transition-state theory with Eckart tunneling on ωB97M-V//ωB97X-D3(BJ) gives the metathesis reaction In(C2H5)F2 + Zn(C2H5)2 → In(C2H5)2F + Zn(C2H5)F in the gas phase (remark: not checked against measurements; overstated, as the saddle lies below the reactants; the pair may be trapped as a complex) a decadic logarithm of the fraction of reactive collisions in the infinite-pressure limit at 100 °C of -0.2, a decadic logarithm of the fraction of reactive collisions in the infinite-pressure limit at 200 °C of -1.2, a decadic logarithm of the fraction of reactive collisions in the infinite-pressure limit at 300 °C of -2.2 and a decadic logarithm of the fraction of reactive collisions in the infinite-pressure limit at 400 °C of -2.9.
ωB97M-V/C-PCM//B3LYP-D4 gives the reaction Ge(GeH3)(OH)2-GeH3 + H2O (Ge-Ge cleavage, aqueous, Ge cluster model) (associative mechanism, in pure water, 4 extra water molecules treated explicitly) (remark: this method missed its lab check; ωB97M-V's barriers for Ge and SiGe are far above those from measured etch rates) a Gibbs energy of activation at 25 °C taken as the largest increase from the reactants or any preceding minimum of 144.4 kJ mol⁻¹ and a log10 of the Eyring rate constant per bond (s⁻¹) in pure water at 25 °C of -12.5.
optB86b-vdW on r²SCAN geometries predicts that vacancy-assisted Os migration in titanium silicon carbide (Ti3SiC2) (#194) (on the Si sublattice, in a pair with one Si vacancy) (remark: not checked against measurements; activation energies built on it missed their lab check) has a migration barrier within the (001) plane of 0.77 eV and an energy of the highest solute–vacancy exchange transition state above the lowest-energy solute–vacancy pair of 0.54 eV.
ωB97X-D3(BJ) gives the product complex of the gas-phase ligand exchange SiCl3CH3 + Al(CH3)3 → SiCl2(CH3)2 + Al(CH3)2Cl (singlet) an aluminum–chlorine distance for the bond that the reaction forms of 2.15 Å and a Mayer bond order of the Al–Cl bond formed in the reaction of 1.00.
HSE06 hybrid DFT predicts that a Si–Ga defect pair (Si_Al–Ga_Al) in α-alumina (#167) (ground-state configuration in each charge state) (remark: not checked against measurements) has a lowest principal value of the elastic dipole tensor for q = +1, EF = E_VBM (positive = expansive) of -2.6 eV, a P2 (principal elastic dipole components ordered P1 ≤ P2 ≤ P3, positive = expansive), q = +1, EF = E_VBM of -1.9 eV and a maximum eigenvalue of the elastic dipole tensor Pij for q = +1 and EF = E_VBM (positive = expansive) of 5.6 eV.
HSE06 on r²SCAN geometries predicts that a Zn atom (neighbours O at 1.90, 1.93 and 2.01 Å; H at 1.82 Å; nearest metal Zn at 2.85 Å; 1.82 Å from the defect) at an O vacancy holding one H (charge +1; as H on metal; the missing O was bonded to 2 In and 2 Zn; nearest metals Zn at 2.0 Å, In at 2.2 Å, Zn at 2.3 Å, In at 2.4 Å and In at 2.8 Å) in a-InZnO (In:Zn = 1:5) (remark: such values missed their lab check; a learned potential made the glass) has a C_Q(⁶⁷Zn) of -27.1 MHz and an asymmetry ηQ of the quadrupole coupling tensor of 0.47.
RPBE//rev-vdW-DF2 predicts that the reaction CH2OH* → HCHO* + H* on Al/Cu-terminated θ-CuAl2(101) has a forward barrier Ea,fwd, referenced to the adsorbed reactant of 0.70 eV.
DD-PBE0 on HSE06 geometries gives Si on Ga's site next to a vacancy of Ga in zinc-blende GaAs (F-43m) (charge 0, spin 1, about C1 symmetry, nucleus: As with 1 Si at 2.36 Å and 2 Ga at 2.46 to 2.48 Å, 3.9 Å from the atom with the most spin) (remark: the ground state is unsure; rough, as it's sensitive to the k-mesh; the isotropic part lacks core polarization) a ⁷⁵As isotropic hyperfine coupling constant a_iso of 59.0 MHz and a ⁷⁵As anisotropic HFCC (A∥ − A_iso)/2 of 9.99 MHz.
r2SCAN meta-GGA predicts that titanium dioxide (TiO2) (#136) (rutile-type, pulled along [110] with all other stress components at zero) (remark: past the first instability in r2SCAN) has a transverse strain perpendicular to the loading direction and to [001] at 1% tensile strain of 0.1 %, a transverse strain perpendicular to the loading direction and to [001] at 2.5% tensile strain of 0.3 %, a transverse strain perpendicular to the loading direction and to [001] at 5% tensile strain of 0.5 %, a transverse strain perpendicular to the loading direction and to [001] at 7.5% tensile strain of 0.8 %, a transverse strain perpendicular to the loading direction and to [001] at 10% tensile strain of 1.1 % and a transverse strain perpendicular to the loading direction and to [001] at 12.5% tensile strain of 1.4 %.
HSE06 hybrid DFT predicts that Fe in an interstitial position in germanium (Ge) (at the measured lattice, charge +1, spin 3/2, about C3v symmetry, nucleus: Ge with 4 Ge at 2.45 to 2.53 Å and 1 Fe at 2.79 Å, 2.79 Å from the atom with the most spin, mean of 3 alike) (remark: the isotropic part lacks core polarization) has a ⁷³Ge Fermi contact hyperfine interaction of -3.75 MHz and a ⁷³Ge axial hyperfine parameter b (defined by A∥ = a + 2b) of -0.42 MHz.
optB88-vdW on rev-vdW-DF2 geometries gives an ordered monolayer of the phosphonic acid C10H6F17O3P (R-PO(OH)2 → RPO3H* + ½ H2, R = 1H,1H,2H,2H-perfluorodecyl) on bare Co(0001) substrate (packing density 2.72 molecules/nm², 1 per supercell) (remark: not checked against measurements; uncertain by about 0.2 μB) an adsorption-induced change in the spin magnetic moment of the ferromagnetic slab of -0.1 μB per molecule.
rev-vdW-DF2 gives solid Gd(thd)3(bipy) (P-1 molecular solid, 2 f.u. in each primitive cell, hypothetical packing borrowed from the analogous dysprosium compound) (remark: this method missed its lab check on differences between like compounds) a ΔZPE of sublimation of -5.7 kJ mol⁻¹.
optB88-vdW//rev-vdW-DF2 predicts that the reaction Al(CH3)3* → Al(CH3)2* + CH3* on Al-terminated γ-TiAl(110) precovered with 17.5 F per nm² (1.37 nm² cell) (remark: the same calculation in rev-vdW-DF2 missed its lab check on clean surfaces' barriers; the surface itself rearranges; an adsorbed state may be short-lived; the layer has a lower arrangement that the search missed; the barrier may be too high, as the path starts above the reactants' lowest state; the search may have missed a lower arrangement of the layer; may include a further rebuilding of the surface) has a forward barrier Ea,fwd, referenced to the adsorbed reactant of 0.68 eV.
r²SCAN on HSE06 geometries predicts that a Zr–Zn defect pair (Zr_In–Zn_In) in bixbyite indium oxide (#206) (charge +1, spin 1/2, on the In site with 6 O at a mean 2.19 Å and the In site with 6 O at a mean 2.19 Å, about C1 symmetry, nucleus: Zn with 5 O at 2.05 to 2.18 Å, part of the defect, 2.67 Å from the atom with the most spin) (remark: the isotropic part lacks core polarization) has an isotropic hyperfine coupling constant of ⁶⁷Zn of -16.7 MHz and a b(⁶⁷Zn) (hyperfine convention A∥ = a + 2b) of 1.71 MHz.
r2SCAN meta-GGA gives Al on Si's site next to Cl on C's site in 4H-SiC (P63mc) (in its lowest form at each charge) (remark: its two charges lie on unlike sites or axes; not checked against measurements) an ε(+2/+1) − Ev of 1.64 eV, a dε(+2/+1)/dP, referenced to the VBM of 7 meV/GPa and a d[EC − ε(+2/+1)]/dP of -5 meV/GPa.
r2SCAN meta-GGA gives a Zn atom (bonded to 4 O; 2.65 Å from the defect) at an O vacancy (charge +2; the missing O was bonded to 5 Zn; nearest metals Zn at 2.3 Å, Zn at 2.3 Å, Zn at 2.4 Å, Zn at 2.6 Å and Zn at 2.7 Å) in a-GaZnO (Ga:Zn = 1:5) (remark: such values missed their lab check; a learned potential made the glass; includes a lasting rearrangement of the glass) a C_Q(⁶⁷Zn) of 26.2 MHz and an asymmetry ηQ of the quadrupole coupling tensor of 0.65.
G0W0@ωB97X-D3(BJ)//ωB97X-D3(BJ) predicts that gaseous IrCl3 (name: iridium trichloride) (remark: not checked against measurements) has an IE of occupied level 7, numbered from the top with degenerate levels merged of 12.2 eV, an IE of occupied level 8, numbered from the top with degenerate levels merged of 12.5 eV, an IE of occupied level 9, numbered from the top with degenerate levels merged of 12.9 eV, an IE of occupied level 10, numbered from the top with degenerate levels merged of 13.0 eV, an IE of occupied level 11, numbered from the top with degenerate levels merged of 13.1 eV and an IE of occupied level 12, numbered from the top with degenerate levels merged of 13.3 eV.
r²SCAN+rVV10 gives polar orthorhombic (Pca21) ZrO2 with Sr on 6.25% of the cation sites and compensating vacancies on 3.12% of the O sites ((111) film at -2% biaxial strain, one quasi-random Zr30Sr2O62 cell, uniform polarization reversal with oxygen crossing the cation planes, through Pbcm) an average volume per cation in the transition-state structure of 33.29 Å^3 and a theoretical electronic band gap (at the transition state) of 3.81 eV.
HISS predicts that an O vacancy near the interface of amorphous HfO2 on monolayer MoS2 (z = 3.0 Å into a-HfO2 (z = 0 at interface 2), bonding neighbors: 4 Hf) (remark: one site in one model; a nearby site is lower; a lower state of another sort isn't counted; a lower structure may be missing; the same calculation in HSE06 missed its lab check) has an effective correlation energy U for defect charge q = +1 of 0.18 eV.
LC-ωPBE-D3(BJ)/SMD//B3LYP-D4 gives the reaction of Si(OSiH3)3–OH (model compound for SiO2) with H3PO4 and the H3O⁺ ion that cleaves the Si–O linkage in water (associative mechanism, 3 additional explicit waters, preformed etchant complex at 1 mol/L) (remark: this method missed its lab check; the change with temperature is unreliable) a log10 of the reaction rate per bond in 1/s from the Eyring equation at 80 °C with the preassociated etchant complex at 1 M of 1.8 and a log10 of the reaction rate per bond in 1/s from the Eyring equation at 160 °C with the preassociated etchant complex at 1 M of 1.8.
rev-vdW-DF2 predicts that inward transport of atomic fluorine at the ScSi (010) facet terminated by scandium (axes c < a < b, the most weakly bound atom of an adsorbed layer of 10.3 F atoms/nm² (6 per cell), with the others left on the surface, from its most stable site up to 2.15 Å deep to that 2.15 to 4.3 Å deep) (remark: not checked against measurements; metastable, as a structure with another adatom moved lies lower; a whole plane shifted sideways, so it may depend on the slab's size; a lower minimum on the outer side makes the barrier from there higher; the saddle leads to a state with a displaced host atom; the saddle leads to a state with another adatom moved) has an overall activation energy (no ZPE) of 1.19 eV, a zero-point energy correction to the barrier of -0.01 eV and a kinetic prefactor (300 °C) of 2.9e+12 s⁻¹.
r2SCAN meta-GGA gives the F_O defect in a-In-Zn-O (In/Zn = 1/3) (at an O site with original Zn–O bonds of 1.99 and 2.02 Å and In–O bonds of 2.13 and 2.30 Å, EF at the CBM, referenced to ½F2 and ½O2) (remark: a learned potential made the glass; not checked against measurements; one site in one model; includes a lasting rearrangement of the glass) an energy required to form the defect in charge state +1 of -1.51 eV.
HSE06 hybrid DFT predicts that Hg on Mg's site in MgO (Fm-3m) (charge +2, spin 1, about Oh symmetry) has a total spin population on the Hg atoms of 0.39 electrons, a total spin population on the Mg atoms of -0.01 electrons and a total spin population on the O atoms of 1.62 electrons.
TASK on r²SCAN+rVV10 geometries predicts that (001)-oriented polar orthorhombic Hf0.5Zr0.5O2 (space group Pca2_1) between short-circuited oxygen-terminated RuO2(100) electrodes (8 cation planes thick, ordered alloy, rutile RuO2 strained to fit the film, abrupt single-domain model, polarization counted from cubic fluorite, with 1/2 H added for each outermost cation at its top interface, polarized toward the top interface) (remark: not checked against measurements; an electrode reconstructed; sensitive to spin; sensitive to spin in the reference capacitor; the reference film became distorted at an interface) has an electron barrier shift ΔΦe at the upper interface (nonstoichiometric minus stoichiometric) of 0.09 eV.
r²SCAN with half a core hole predicts that an O atom (neighbours Zn at 1.95 Å (which has 4 O), Ga at 1.95 Å (5 O), Ga at 2.02 Å (5 O), Zn at 2.03 Å (4 O)) in amorphous In-Ga-Zn-O (In:Ga:Zn = 1:2:1) (quenched structure 8, no defects, broadening of 1 eV, energy axis shifted so the ZnO peak matches experiment) (remark: not checked against measurements; a learned potential made the glass) has an O K-edge absorption cross section at the 1st of 2 peaks of 1.44 Mb and a X-ray absorption cross-section σ at the 2nd of 2 O K-edge peaks of 0.74 Mb.
RPBE on r²SCAN+rVV10 geometries predicts that a shorted parallel-plate capacitor made of (0001)-oriented WZ AlN and (111)-oriented, titanium-terminated TiN electrodes (8 cation planes thick, rock-salt TiN strained to fit the film, abrupt single-domain model, with 1/3 N added for each outermost cation at its top interface, polarized toward the top interface) (remark: the same calculation in HSE06 missed its lab check) has a φBn at the interface where P points from the electrode into the film of 1.84 eV, an EC − EF at the interface that the polarisation points towards of 2.68 eV, a hole injection barrier at the electrode from which the polarization points away of 2.52 eV and a depth of the valence-band maximum below the electrode Fermi level (P toward the interface) of 1.69 eV.
ωB97X-D3(BJ) gives gaseous CrO2(NMe2)2 (name: bis(dimethylamido)dioxochromium) a Hirshfeld charge q(Cr) of 0.71 e, a Hirshfeld (stockholder) charge of each O atom of -0.33 e and a q_Hirshfeld per NMe2 ligand of -0.02 e.
harmonic transition-state theory on optB88-vdW//rev-vdW-DF2 predicts that the reaction Al(CH3CH(CH2)CH3)3F* + ZrF3* → Al(CH3CH(CH2)CH3)2F* + Zr(CH3CH(CH2)CH3)F3* on Al-terminated D023-ZrAl3(110) (remark: the same calculation in rev-vdW-DF2 missed its lab check on barriers; the barrier may be too low, as DFT didn't follow the whole path) has a log10 of the forward rate coefficient in s⁻¹ per surface site at 200 °C, for unit coverages of the reactants of 8.2, a log10 of the forward rate coefficient in s⁻¹ per surface site at 300 °C, for unit coverages of the reactants of 8.7, a log10 of the forward rate coefficient in s⁻¹ per surface site at 400 °C, for unit coverages of the reactants of 9.0 and a log10 kb (s⁻¹ per site, unit coverages) at 300 °C of 4.2.
r²SCAN+rVV10 with HSE06 band edges gives a Mn substitutional on Bi in rhombohedral bismuth telluride (#166) (optimal growth conditions for doping, Mn at -1.18 eV and Bi at -0.55 eV on a chemical-potential scale where the pure elements are 0) (remark: not checked against measurements) a formation energy at the VBM for charge state 0 of 0.66 eV, a formation energy at the VBM for charge state -1 of 0.73 eV and a defect formation enthalpy with the Fermi energy at midgap of 0.31 eV.
HSE06 on r²SCAN+rVV10 geometries predicts that polar orthorhombic (Pca21) HfO2 with Sc on 12.5% of the cation sites and compensating vacancies on 3.12% of the O sites ((111) film at 0% biaxial strain, one quasi-random Hf28Sc4O62 cell, uniform polarization reversal with oxygen crossing the cation planes, through Pbcm) (remark: not checked against measurements) has a polarization switching barrier of 184.2 meV per formula unit.
DD-PBE0 on HSE06 geometries gives an In substitutional on Sn in tetragonal rutile tin dioxide (charge 0, spin 1/2, about Cs symmetry, nucleus: Sn with 6 O at 2.06 to 2.08 Å, 4.78 Å from the atom with the most spin, mean of 2 alike) (remark: the isotropic part lacks core polarization) a ¹¹⁹Sn isotropic hyperfine parameter of 17.0 MHz and a ¹¹⁹Sn dipolar hyperfine coupling T (A∥ = a_iso + 2T) of -0.87 MHz.
HSE06 on r²SCAN geometries gives an O atom (bonded to 1 In and 2 Ga; 3.26 Å from the defect) at an O vacancy (charge +2; the missing O was bonded to 3 Ga; nearest metals Ga at 2.0 Å, Ga at 2.2 Å, Ga at 2.3 Å, Ga at 3.2 Å and In at 3.5 Å) in a-InGaO (In:Ga = 1:1) (remark: such values missed their lab check; a learned potential made the glass) a ¹⁷O quadrupole coupling C_Q (eQV_zz/h) of 5.66 MHz.